formula, symmetry, system, method, shortest O-Cu distance [Å]
Cu, "Fm3̄m, #225", "interstitial O paired with Ag substituting for Cu, cell with 108 lattice sites, defect–defect distance 4.03 Å, 1 bridging host atom, O 6-fold coordinated to Cu", DFT-r2SCAN, 1.96